Computed values

La5Au in Cm by DFT (r2SCAN) → Drude plasma frequency 2.40 eV, RMS Fermi velocity 2.68 ×10⁵ m/s, ρ_0 × λ 24.5 ×10⁻¹⁶ Ω m², ħω_p,min 2.13 eV, largest principal plasma frequency 2.61 eV, figure of merit ρλ along the optimal transport axis 21.9 ×10⁻¹⁶ Ω m²
K9O2Br3F in P-3m1 by r²SCAN+rVV10 → Drude plasma frequency 1.97 eV, RMS Fermi velocity 6.08 ×10⁵ m/s, ρ_0 × λ 77.2 ×10⁻¹⁶ Ω m², ħω_p,min 1.73 eV, largest principal plasma frequency 2.08 eV, figure of merit ρλ along the optimal transport axis 69.7 ×10⁻¹⁶ Ω m²
AgNbS3 in Cmcm by DFT (r2SCAN) → Drude plasma frequency 0.41 eV, RMS Fermi velocity 2.26 ×10⁵ m/s, ρ_0 × λ 701 ×10⁻¹⁶ Ω m², ħω_p,min 0.29 eV, largest principal plasma frequency 0.57 eV, figure of merit ρλ along the optimal transport axis 393 ×10⁻¹⁶ Ω m²
TbRhSn in P-62m by DFT (r2SCAN) → Drude plasma frequency 3.33 eV, RMS Fermi velocity 3.60 ×10⁵ m/s, ρ_0 × λ 18.8 ×10⁻¹⁶ Ω m², ħω_p,min 2.76 eV, largest principal plasma frequency 4.24 eV, figure of merit ρλ along the optimal transport axis 11.9 ×10⁻¹⁶ Ω m²
Sr6Zn5Ga in Cmmm by DFT (r2SCAN) → Drude plasma frequency 3.60 eV, RMS Fermi velocity 4.62 ×10⁵ m/s, ρ_0 × λ 19.7 ×10⁻¹⁶ Ω m², ħω_p,min 3.51 eV, largest principal plasma frequency 3.65 eV, figure of merit ρλ along the optimal transport axis 18.9 ×10⁻¹⁶ Ω m²
CaCu6Ga2 in P4/mmm by DFT (r2SCAN) → Drude plasma frequency 6.05 eV, RMS Fermi velocity 7.80 ×10⁵ m/s, ρ_0 × λ 10.8 ×10⁻¹⁶ Ω m², ħω_p,min 5.21 eV, largest principal plasma frequency 6.43 eV, figure of merit ρλ along the optimal transport axis 9.46 ×10⁻¹⁶ Ω m²
Ti5Pd6Sn in Immm by DFT (r2SCAN) → Drude plasma frequency 2.89 eV, RMS Fermi velocity 2.61 ×10⁵ m/s, ρ_0 × λ 17.2 ×10⁻¹⁶ Ω m², ħω_p,min 2.64 eV, largest principal plasma frequency 3.11 eV, figure of merit ρλ along the optimal transport axis 16.0 ×10⁻¹⁶ Ω m²
BiRhSbO6 in P-31c by DFT (r2SCAN) → Drude plasma frequency 1.37 eV, RMS Fermi velocity 1.35 ×10⁵ m/s, ρ_0 × λ 38.1 ×10⁻¹⁶ Ω m², ħω_p,min 1.13 eV, largest principal plasma frequency 1.47 eV, figure of merit ρλ along the optimal transport axis 34.0 ×10⁻¹⁶ Ω m²
La4FeSn in Immm by DFT (r2SCAN) → Drude plasma frequency 1.89 eV, RMS Fermi velocity 2.25 ×10⁵ m/s, ρ_0 × λ 33.1 ×10⁻¹⁶ Ω m², ħω_p,min 1.82 eV, largest principal plasma frequency 2.00 eV, figure of merit ρλ along the optimal transport axis 29.6 ×10⁻¹⁶ Ω m²
AgZn2In2 in P4/mbm by DFT (r2SCAN) → Drude plasma frequency 8.37 eV, RMS Fermi velocity 13.3 ×10⁵ m/s, ρ_0 × λ 9.59 ×10⁻¹⁶ Ω m², ħω_p,min 7.62 eV, largest principal plasma frequency 9.71 eV, figure of merit ρλ along the optimal transport axis 7.31 ×10⁻¹⁶ Ω m²
ThCr2Si2-type PrNi2As2 in I4/mmm by DFT (r2SCAN) → Drude plasma frequency 4.46 eV, RMS Fermi velocity 5.76 ×10⁵ m/s, ρ_0 × λ 14.8 ×10⁻¹⁶ Ω m², ħω_p,min 4.17 eV, largest principal plasma frequency 4.99 eV, figure of merit ρλ along the optimal transport axis 12.1 ×10⁻¹⁶ Ω m²
Gd2Ag in I4/mmm by DFT (r2SCAN) → Drude plasma frequency 3.61 eV, RMS Fermi velocity 4.44 ×10⁵ m/s, ρ_0 × λ 17.9 ×10⁻¹⁶ Ω m², ħω_p,min 2.59 eV, largest principal plasma frequency 4.02 eV, figure of merit ρλ along the optimal transport axis 14.8 ×10⁻¹⁶ Ω m²
Ag2Au6Ge in Cmmm by DFT (r2SCAN) → Drude plasma frequency 6.54 eV, RMS Fermi velocity 9.96 ×10⁵ m/s, ρ_0 × λ 12.1 ×10⁻¹⁶ Ω m², ħω_p,min 5.72 eV, largest principal plasma frequency 7.89 eV, figure of merit ρλ along the optimal transport axis 8.18 ×10⁻¹⁶ Ω m²
SrCa2La in R-3m by DFT (r2SCAN) → Drude plasma frequency 1.58 eV, RMS Fermi velocity 1.97 ×10⁵ m/s, ρ_0 × λ 43.4 ×10⁻¹⁶ Ω m², ħω_p,min 1.55 eV, largest principal plasma frequency 1.65 eV, figure of merit ρλ along the optimal transport axis 40.7 ×10⁻¹⁶ Ω m²
Ni2TiSi in P63/mmc by DFT (r2SCAN) → Drude plasma frequency 2.97 eV, RMS Fermi velocity 2.24 ×10⁵ m/s, ρ_0 × λ 15.8 ×10⁻¹⁶ Ω m², ħω_p,min 2.10 eV, largest principal plasma frequency 3.32 eV, figure of merit ρλ along the optimal transport axis 13.9 ×10⁻¹⁶ Ω m²
Y4RuGa12 in Im-3m by DFT (r2SCAN) → Drude plasma frequency 3.24 eV, RMS Fermi velocity 4.25 ×10⁵ m/s, ρ_0 × λ 22.7 ×10⁻¹⁶ Ω m²
HfVB2 in Amm2 by DFT (r2SCAN) → Drude plasma frequency 3.52 eV, RMS Fermi velocity 3.80 ×10⁵ m/s, ρ_0 × λ 15.5 ×10⁻¹⁶ Ω m², ħω_p,min 2.62 eV, largest principal plasma frequency 4.77 eV, figure of merit ρλ along the optimal transport axis 8.93 ×10⁻¹⁶ Ω m²
Hf4Mn3Ru in P4/mmm by DFT (r2SCAN) → Drude plasma frequency 3.39 eV, RMS Fermi velocity 3.45 ×10⁵ m/s, ρ_0 × λ 17.2 ×10⁻¹⁶ Ω m², ħω_p,min 2.56 eV, largest principal plasma frequency 3.73 eV, figure of merit ρλ along the optimal transport axis 13.6 ×10⁻¹⁶ Ω m²
Ti4HgGaN2 in P-6m2 by DFT (r2SCAN) → Drude plasma frequency 2.42 eV, RMS Fermi velocity 2.48 ×10⁵ m/s, ρ_0 × λ 25.2 ×10⁻¹⁶ Ω m², ħω_p,min 1.60 eV, largest principal plasma frequency 2.74 eV, figure of merit ρλ along the optimal transport axis 20.3 ×10⁻¹⁶ Ω m²
Bi4InS7 in Cm by r²SCAN+rVV10 → Drude plasma frequency 2.12 eV, RMS Fermi velocity 3.38 ×10⁵ m/s, ρ_0 × λ 39.4 ×10⁻¹⁶ Ω m², ħω_p,min 1.57 eV, largest principal plasma frequency 2.47 eV, figure of merit ρλ along the optimal transport axis 30.1 ×10⁻¹⁶ Ω m²
YSc2AlN in P4/mmm by DFT (r2SCAN) → Drude plasma frequency 3.05 eV, RMS Fermi velocity 3.76 ×10⁵ m/s, ρ_0 × λ 20.2 ×10⁻¹⁶ Ω m², ħω_p,min 2.95 eV, largest principal plasma frequency 3.10 eV, figure of merit ρλ along the optimal transport axis 19.4 ×10⁻¹⁶ Ω m²
La3SnO in C2/m by r²SCAN+rVV10 → Drude plasma frequency 1.73 eV, RMS Fermi velocity 2.42 ×10⁵ m/s, ρ_0 × λ 44.7 ×10⁻¹⁶ Ω m², ħω_p,min 1.21 eV, largest principal plasma frequency 2.02 eV, figure of merit ρλ along the optimal transport axis 34.4 ×10⁻¹⁶ Ω m²
Fe5Rh4Ir in P4/mmm by DFT (r2SCAN) → Drude plasma frequency 5.29 eV, RMS Fermi velocity 4.13 ×10⁵ m/s, ρ_0 × λ 10.7 ×10⁻¹⁶ Ω m², ħω_p,min 4.90 eV, largest principal plasma frequency 5.48 eV, figure of merit ρλ along the optimal transport axis 9.68 ×10⁻¹⁶ Ω m²
MnRh4Ga5 in P4/mmm by DFT (r2SCAN) → Drude plasma frequency 3.86 eV, RMS Fermi velocity 5.12 ×10⁵ m/s, ρ_0 × λ 19.6 ×10⁻¹⁶ Ω m², ħω_p,min 3.70 eV, largest principal plasma frequency 3.94 eV, figure of merit ρλ along the optimal transport axis 18.5 ×10⁻¹⁶ Ω m²